Calculated properties

CeMnCl6 (P2/c) by r2SCAN+U -> ΔEf -1.92 eV/atom
Co2Zr2TaN5 (P-1) by DFT-r2SCAN -> ΔEf -1.05 eV/atom
AlSiNSeF2 (Pm) by r2SCAN+rVV10 -> ΔEf -2.23 eV/atom
BaAg4O3 (R-3m) by DFT-r2SCAN -> ΔEf -0.67 eV/atom
LuV2Zn4 (I4/mmm) by DFT-r2SCAN -> ΔEf -0.27 eV/atom
TiMnAuP (Amm2) by r2SCAN+rVV10 -> ΔEf -0.58 eV/atom
YPt2In (Fm-3m) by DFT-r2SCAN -> ΔEf -0.99 eV/atom
Mn2Pd2ZnAl (P4/mmm) by DFT-r2SCAN -> ΔEf -0.51 eV/atom